Calculated properties

- α-Al₂O₃ in R3̄c, No. 167, Cu at an interstitial site (Cuᵢ): r2SCAN with HSE06 band edges (remark: a lower state may be missing) zero-phonon transition energy for electron capture by the q = +2 defect 5.22 eV, relaxation energy E_rel (electron capture, initial charge +2) 1.40 eV, mean energy of the phonons coupled to electron capture by a center of charge +2 88 meV, lower-bound Huang-Rhys factor for capture of an electron by the defect with charge +2 16.0, classical electron capture barrier for charge state +2 2.60 eV, spectral width of the emission at T = 300 K (e⁻ capture, initial q = +2) 0.85 eV
- the aqueous equilibrium [MoO2(OH)2(H2O)] + C2H5NO2 ⇌ [MoO2(C2H4NO2)(OH)(H2O)] + H2O, ligand, in any protonation state: acetohydroxamate: LC-ωPBE-D3(BJ)/SMD//B3LYP-D4 with no outer waters (remark: not checked against measurements, and ωB97M-V/SMD's mean absolute error on binding constants is 8.1 log units) log K at 25 °C 6.7
- otherwise H-covered 4H-SiC(0001) with bilayer steps, reaction Si2H6(g) → SiH3* + SiH3* (dissociative adsorption; SiH3 goes to the C atom and SiH3 to the Si atom) at an atom of a step's edge and a top atom bonded to it (bare C and bare Si), 2.62 nm² cell: RPBE//r2SCAN+rVV10 (remark: not checked against measurements) E_ads before reaction (negative = bound) 0.05 eV, reaction energy relative to the separated reactants -1.43 eV
- hexagonal BN, pair made of H at an interstitial site and H at an interstitial site (Hᵢ–Hᵢ), experimental lattice parameters, q = +1, S = 1/2, approximately Cs symmetry: PBEsol on HSE06 geometries (remark: this charge is never the stable one) total net spin on boron atoms 0.14 electrons, total net spin on hydrogen atoms 0.31 electrons, total net spin on nitrogen atoms 0.55 electrons
- gas-phase ion-pair formation e⁻ + SiH(NMe2)3 → SiH(NMe2)2⁺ + NMe2⁻ + e⁻: ωB97M-V//ωB97X-D3(BJ) (remark: not checked against measurements) 0 K thermochemical limit for the reaction 9.06 eV
- a-SiN:H ([H] = 20 at.%, cell composition Si₄₄N₆₂H₂₆), reaction Si-H + HF → Si-F + H2 of one molecule with one Si-H bond, one typical 1.49 Å Si–H bond, bonded neighbours: 1 H and 3 N for the target Si, 1 Si for the outgoing H: PBE0-D3(BJ) on r2SCAN+rVV10 geometries (remark: the glass is a bond-switching model) calculated electronic gap of the cell at k = 0 before the gas molecule enters 5.20 eV, calculated Γ-point band gap of the supercell in the pre-reaction complex 5.15 eV, calculated Γ-point band gap of the cell at the transition state 5.03 eV, calculated band gap Eg of the simulation cell (Γ point, product) 5.19 eV
- gaseous triaz, name: the neutral radical of the 1,3-diisopropyltriazenido ligand: B2GP-PLYP-D3(BJ)//ωB97X-D3(BJ) AIE 6.20 eV, AEA 2.00 eV
- SiI₃CH₂CHCH₂* → CH₂CHCH₂* + SiI₃* on Co/Si-terminated CoSi(100): r2SCAN+rVV10//rev-vdW-DF2 (remark: the same calculation in rev-vdW-DF2 missed its lab check; a lower path, on which other bonds change too, may exist; the slab's lower magnetic state isn't used) ETS − EIS, with the adsorbed reactant as initial state 1.29 eV, saddle-point energy with respect to the gaseous reactant -1.37 eV
- amorphous Ga-Zn-O with Ga:Zn = 1:1, O atom (bonded to 1 Ga and 3 Zn; 2.62 Å from the defect) at interstitial H (charge +1; as a hydroxyl; nearest metals Ga at 2.2 Å, Zn at 2.4 Å, Zn at 2.5 Å, Zn at 2.6 Å and Ga at 2.7 Å): HSE06 on r2SCAN geometries (remark: such values missed their lab check; a learned potential made the glass; the sign means little, as η is near 1) ¹⁷O C_Q -3.90 MHz
- Mo in Im3̄m, No. 229, tensile axis [111], superimposed isotropic tension held at 2 GPa, remaining stresses relaxed, with the hydrostatically expanded crystal as the stress and strain reference: r2SCAN enthalpy change ΔH at a tensile strain of 15% 198.9 meV/atom, enthalpy change ΔH at a tensile strain of 17.5% 256.2 meV/atom, enthalpy change ΔH at a tensile strain of 20% 318.5 meV/atom
- reaction Rh(acac)(cod)* → Rh(cyclo[CH2CH2CHCHCH2CHCHCH])(acac)* + H* on Rh(111), acac: acetylacetonate, cod: 1,5-cyclooctadiene: rev-vdW-DF2 (remark: this method missed its lab check) ETS − EIS, with the adsorbed reactant as initial state 0.74 eV, saddle-point energy with respect to the gaseous reactant -1.95 eV
- PbTe in Fm-3m, coherent twin boundary through the anions on (111): PBEsol on r2SCAN geometries (remark: not checked against measurements) fault energy per unit area 69.2 mJ/m²
- gas-phase reaction e + SiH₂FI → SiH₂F + I⁺ + 2e: B2GP-PLYP-D3(BJ)//ωB97X-D3(BJ) (remark: not checked against measurements) 0 K thermochemical limit for the reaction 13.52 eV
- isolated neutral Ar–Bi diatomic system, lowest electronic state found, positive when Bi carries the partial positive charge: scalar-relativistic r2SCAN dipole moment μ at an interatomic distance of 3.5 Å -0.37 D, dipole moment μ at an interatomic distance of 3.75 Å -0.21 D
- otherwise H-covered Ge(110), band of the antisymmetric deformation of CH3 bonded to Si (2 modes per cell) at the reacting site after the step SiH3CH3(g) → SiH2CH3* + H* (at two bonded surface atoms (bare Ge and bare Ge)), 1.4 nm² cell: PBEsol (remark: the product may have lower forms) mean harmonic wavenumber weighted by IR intensity 1375 cm^-1
- dissociation of adsorbed SiIN(CH₃)₂ into adsorbed N(CH₃)₂ and SiI on Si-terminated hexagonal MoSi₂(101̄1): rev-vdW-DF2 dTS(N-Si), breaking bond 2.57 Å, magnitude of the TS imaginary frequency with the slab atoms held fixed 35 cm^-1, transition-state net Bader charge of the adsorbate -0.73 e, ΔZPE‡ (forward) -0.04 eV